DFT results

DFT (LDA) gives a neutral silicon-on-tellurium antisite defect (Si(Te)) in a sheet of Si2Te3 (30-atom supercell) a workfunction of 4.78 eV.

rMS-RPBEl predicts that orthorhombic Zr5FePt2 (#55) has a N(E) within ~0.4 eV of E_F of 0.895 states/eV per atom.

PET-OMat-S (machine-learned potential) predicts that monoclinic Al3BNAs2P (#8) has an enthalpy of mixing ΔH_mix from the Cm end members Al3BNP3 and Al3BNAs3 of -17.88 meV atom⁻¹.

DFT-PBEsol gives orthorhombic Bi3InSe6 (#36) a direction-averaged hole mass m_h (harmonic mean) of 0.407 m0, a shear modulus (VRH average) of 16.43 GPa, a modulus of elasticity (Hill average) of 44.06 GPa, a ν_VRH of 0.341 and a polycrystalline P-wave velocity of 3.082 km s⁻¹.

DFT-r2SCAN predicts that monoclinic Cs2KRbTe6 (#8) has an enthalpy of formation of -0.89 eV/atom.

MGGAC predicts that monoclinic In6AlGa3P4As6 (#6) has an average electron effective mass of 0.12 m0.

DFT-r2SCAN predicts that orthorhombic Y2SSe2 (#71) has an enthalpy of formation of -2.26 eV/atom.

PET-OMat-S (machine-learned potential) gives a neutral gallium-on-selenium antisite defect (Ga(Se)) in a sheet of GaSe (in the gallium-rich limit, using a cell of 36 atoms) an E_form of 1.64 eV.

HISS+SOC predicts that orthorhombic YSO(1 1 0) surface (#64) (5.1 Å slab) has an ionisation energy of 5.78 eV.

DFT-HSE06 predicts that BaFe2B2O7 (R32) (remark: not the ground state) has a theoretical max. energy gap near E_F of 3.855 eV, a theoretical occupied-unoccupied gap of 3.855 eV and a highest spin magnetic moment among all atomic sites of 4.179 Bohr magnetons.

rVV10 predicts that monoclinic FeNb2S6 (#8) (remark: doubtful) has an average electron effective mass of 0.54 m0.

HLE16 predicts that the (11-20) surface of LiAgC2 (P-6m2) (3.8 Å film) has a CBM depth below vacuum of 3.51 eV.

DFT-PBEsol predicts that tetragonal CaSc4Zn5 (#123) has an enthalpy of formation of -0.34 eV/atom.

DFT-PBEsol gives substitutional lead on the arsenic site (Pb(As)) (next to 1 As, 2 Co and 1 Fe) in monoclinic FeCoAs4 (#10) (1 in every 16 substituted) a spin polarization P close to the Fermi level of 4.50 %, a total spin magnetic moment of the cell of 0.695 Bohr magnetons and a highest spin magnetic moment among all atomic sites of 0.173 Bohr magnetons.

vdW-DF-cx gives a neutral germanium-on-silver antisite defect (Ge(Ag)) in tetragonal BaMg2AgGe (#107) (25-atom cell, chemical potentials of the pure elements) (remark: doubtful: it includes the strain energy of another functional's geometry) an E_form of -0.83 eV.

DD-r²SCANH gives a neutral cadmium-site vacancy (V(Cd)) (next to 2 Cl and 4 O) in monoclinic Cd5B3O9Cl (#8) (36-atom supercell) a theoretical max. energy gap near E_F of 3.309 eV, a theoretical occupied-unoccupied gap of 1.136 eV, a total spin magnetic moment of the cell of 2 Bohr magnetons and a highest spin magnetic moment among all atomic sites of 0.369 Bohr magnetons.